Calculated properties

| Compound | System | Theory | Remark | Result |
|---|---|---|---|---|
| Ge(110):H (1 H per top Ge) | etch step (*Ge)(*GeH)2GeH + H2O(g) + H2O(g) → (*Ge)(*GeH)2Ge(OH) + H2(g) + H2O(g) (H2O replacing H, with a second H2O as the proton's relay), cell area 1.36 nm² | r2SCAN+rVV10 | - | ZPE correction to the activation energy from the adsorbed state -0.11 eV; ZPE(TS) − ZPE(separated reactants) 0.01 eV; zero-point contribution to the pre-reaction co-adsorption energy of the two molecules 0.12 eV; ZPE correction to the reaction energy (separated reactants → separated products) -0.15 eV |
| bare anatase TiO2(101) surface | etch step CF4(g) → CF3 (on 1 O) + F (on 1 Ti) (CF4 breaking its C-F bond), 1.16 nm² supercell | r2SCAN+rVV10 | - | zero-point correction to the activation barrier from the adsorbed state -0.05 eV; zero-point correction to the apparent activation barrier, measured from the separated reactants -0.03 eV; zero-point vibrational energy correction to the adsorption energy before reaction 0.02 eV; zero-point energy correction to the reaction energy, from separated reactants to product 0.02 eV |
| hydroxylated α-quartz SiO2(0001) (9.7 geminal silanols/nm²) | etch step (*O)2SiCl2 + HF(g) → (*O)SiCl2F + *OH (HF breaking the Si-O back bond), cell area 1.44 nm² | r2SCAN+rVV10 | - | ZPE correction to the activation energy from the adsorbed state -0.05 eV; ZPE(TS) − ZPE(separated reactants) 0.03 eV; ΔZPE_ads (before reaction) 0.08 eV; ZPE correction to the reaction energy (separated reactants → product) 0.10 eV |
| pristine (110) facet of InP | reaction PH2C(CH3)3(g) → PHC(CH3)3* + H* (dissociative adsorption; PHC(CH3)3 goes to the In atom and H to the P atom) at two top atoms that surface each other across a trough (bare In and bare P), cell area 1.47 nm² | r2SCAN+rVV10 | - | zero-point energy correction to the activation barrier from the adsorbed state -0.11 eV; zero-point energy of the transition state relative to that of the isolated reactants -0.09 eV; ΔE_ZPE for reactant adsorption before reaction 0.02 eV; zero-point correction to the reaction energy (from the separated reactants to the product) -0.02 eV |
| otherwise clean Si(001) surface in its 2×1 reconstruction under −3.0% in-plane strain | reaction PH2* → PH* + H* (decomposition of an adsorbed fragment; the group's H moves to a surface Si atom that is two bonds from its site, and its P atom bonds to a surface Si atom that is two bonds from its site) at the two atoms of one dimer (Si-PH2 and Si-H), 2.22 nm² supercell | r2SCAN+rVV10 | a bare dimer is flat rather than buckled in some state | ΔE_ZPE of activation -0.11 eV; ΔZPE of reaction 0.00 eV |
| Ru(0001) with 1.0 F per nm² on its terrace | etch step *Ru + *F → RuF(g) (the Ru is an adatom, and takes F from the terrace), 1.01 nm² cell | r2SCAN+rVV10 | the saddle may be that of another motion | ZPE correction to Ea 0.00 eV |
| hydroxyl-terminated α-Al2O3(0001), 15.3 bridging OH per nm² | reaction O-H* + O-WF5* → (O)2WF4* + HF (later ligand exchange; following O-H* + WF6 → O-WF5* + HF; the grafted W is bonded to one O of the surface), 1.37 nm² supercell | r2SCAN+rVV10 | - | ΔE_ZPE of activation -0.09 eV; ZPE correction to the reaction energy, with separated products as the final state -0.10 eV |
| H-covered, 2×2-reconstructed In0.5Ga0.5P(001) surface | reaction Al(CH3)3(g) + H* → Al(CH3)2* + CH4(g) (exchange with a surface group; the molecule's C atom bonds to the surface group's H atom, and the rest of the molecule stays on the surface) at a surface P atom, one H per dimer, 1.28 nm² cell | r2SCAN+rVV10 | one random arrangement of the alloy | zero-point energy correction to the activation energy from the adsorbed state -0.07 eV; ΔZPE of the transition state relative to the separated reactants -0.02 eV; ΔE_ZPE of adsorption, prior to reaction 0.05 eV; ZPE correction to the reaction energy, separated reactants → separated products 0.07 eV |
| Nb(110) whose terrace holds 3.3 F atoms per nm² | etch step *NbF2 + *F → NbF3(g) (the Nb is an adatom, and takes F from the terrace), 1.23 nm² supercell | r2SCAN+rVV10 | - | ZPE correction to Ea -0.02 eV |
| unpassivated clean GaP(110) surface | reaction Zn (adatom) + Ga (top layer) → Zn (top layer) + Ga (adatom) (an adatom's exchange into the top layer), 1.25 nm² supercell | r2SCAN+rVV10 | - | ΔE_ZPE of activation -0.02 eV; ΔZPE of reaction -0.01 eV |
| fluorinated β-Ga2O3(010), θ(F) = 11.6 nm⁻² | ligand transfer F* + HCOOH → HCOO* + HF, which hands HCOO to a top Ga atom (originally bonded to 3 F and 2 O), 1.37 nm² supercell | r2SCAN+rVV10 | the saddle may be that of another motion; the surface is metastable, as it has a lower form | zero-point correction to the activation barrier from the adsorbed state -0.11 eV; zero-point correction to the apparent activation barrier, measured from the separated reactants -0.03 eV |
| clean (100) surface of copper | etch step SF6(g) → 2 F (each on 2 Cu) + SF4 (on 1 Cu), where the SF4 is held only through its F, with no bond from its S to the surface (SF6 breaking its S-F bond), 1.01 nm² supercell | r2SCAN+rVV10 | a structure isn't fully relaxed | zero-point correction to the activation barrier from the adsorbed state -0.15 eV; zero-point correction to the apparent activation barrier, measured from the separated reactants -0.15 eV |
| clean silicon (001) surface with a 2×1 reconstruction | reaction NH3(g) → NH2* + H* (dissociative adsorption) at the two atoms of one dimer (bare Ge and bare Ge), 2.36 nm² supercell | r2SCAN+rVV10 | the adsorbed state is at another site | zero-point energy correction to the activation energy from the adsorbed state -0.21 eV; ΔE_ZPE of adsorption, prior to reaction 0.14 eV |
| otherwise H-terminated 4H-SiC(000-1) with bilayer steps | reaction C3H8(g) → CH(CH3)2* + H* (dissociative adsorption) at two neighbouring atoms of a step's edge (bare Si and bare Si), 2.62 nm² supercell | r2SCAN+rVV10 | a structure isn't fully relaxed | zero-point energy correction to the activation energy from the adsorbed state -0.17 eV |
| clean silicon (001) surface with a 2×1 reconstruction | reaction P (second layer) + Si (top layer) → P (top layer) + Si (second layer) (direct exchange between the top two layers; the two bonded atoms swap places directly, with no adatom or vacancy to help), 2.36 nm² supercell | r2SCAN+rVV10 | a bare dimer is flat rather than buckled in some state; its electronic state is in doubt | ΔE_ZPE of activation -0.04 eV |
| otherwise clean Si0.25Ge0.75(001)-2×1 with its in-plane lattice constant fixed to that of Si (strain −3.0%) | reaction H* + H* → H2(g) (recombinative desorption) at neighbouring atoms of two dimers in one row (Si-H and Si-H), 2.36 nm² supercell | r2SCAN+rVV10 | one random arrangement of the alloy | ΔE_ZPE of activation -0.10 eV |
| clean Si(001)-(2×1) under −3.0% biaxial strain | reaction Bi (second layer) + Si (top layer) → Bi (top layer) + Si (second layer) (direct exchange between the top two layers; the two bonded atoms swap places directly, with no adatom or vacancy to help), 2.22 nm² supercell | r2SCAN+rVV10 | - | zero-point correction to the activation barrier (from an intermediate) -0.02 eV; ΔZPE of reaction 0.02 eV |
| bare surface of noncrystalline InGaZnO4 | etch step COF2(g) → COF (on 1 Ga and 1 O) + F (on 2 Zn) (COF2 breaking its C-F bond), cell area 1.16 nm² | r2SCAN+rVV10 | one patch of a glass that a learned potential made; the path starts from an adduct; the saddle covers only a later part of the step | ZPE correction to the activation energy from the adsorbed state -0.02 eV |
| (0001) surface of β-Si3N4 with 6.0 NH2 nm⁻² and 6.0 NH nm⁻² | etch step (*N)2SiF2 + FNO(g) → (*N)SiF3 + *N(NO) (FNO breaking the Si-N back bond; once the site has reacted with 1 HF; the site also has a dative bond to *NH2), 1.50 nm² supercell | r2SCAN+rVV10 | - | zero-point correction to the activation barrier from the adsorbed state 0.02 eV; zero-point correction to the apparent activation barrier, measured from the separated reactants 0.05 eV; zero-point vibrational energy correction to the adsorption energy before reaction 0.02 eV; zero-point energy correction to the reaction energy, from separated reactants to product 0.09 eV |
| H-passivated Si(001)-(2×1) with one Ga atom immediately below the reaction site | reaction H* + H* → H2(g) (recombinative desorption) at the two atoms of one dimer (Si-H and Si-H), 2.36 nm² supercell | r2SCAN+rVV10 | - | ΔE_ZPE of activation -0.09 eV; ZPE correction to the reaction energy, with separated products as the final state -0.13 eV |
| bare (10-10) surface of wurtzite ZnO | ligand transfer O* + Htfac → O-H* + tfac* (tfac = trifluoroacetylacetonate), which hands tfac to a top Zn atom (originally bonded to 3 O), 1.34 nm² supercell | r2SCAN+rVV10 | the saddle covers only a later part of the step; the saddle may be that of another motion | change in activation energy on including zero-point energy, with the barrier taken from the path's initial configuration -0.01 eV; zero-point correction to the apparent activation barrier, measured from the separated reactants -0.02 eV |
| pristine Ir(111) surface | reaction AlCl3 → AlCl2* + Cl* (dissociative adsorption), 1.02 nm² supercell | r2SCAN+rVV10 | - | zero-point energy correction to the activation energy from the adsorbed state -0.02 eV; ΔZPE of the transition state relative to the separated reactants 0.00 eV; ΔE_ZPE of adsorption, prior to reaction 0.02 eV; zero-point energy correction to the reaction energy from the separated reactants to the product 0.01 eV |
| clean silicon (001) surface with a 2×1 reconstruction | reaction N (adatom) + Si (top layer) → N (top layer) + Si (adatom) (an adatom's exchange into the top layer), 2.36 nm² supercell | r2SCAN+rVV10 | a bare dimer is flat rather than buckled in some state; its electronic state is in doubt | ΔE_ZPE of activation -0.05 eV |
| otherwise clean Si(001)-2×1 with one Sn atom in the nearest like top site not bonded to the site | reaction H* + H* → H2(g) (recombinative desorption) at neighbouring atoms of two dimers in one row (Si-H and Si-H), 2.36 nm² supercell | r2SCAN+rVV10 | a bare dimer is flat rather than buckled in some state | ΔE_ZPE of activation -0.10 eV; ZPE correction to the reaction energy, with separated products as the final state -0.16 eV |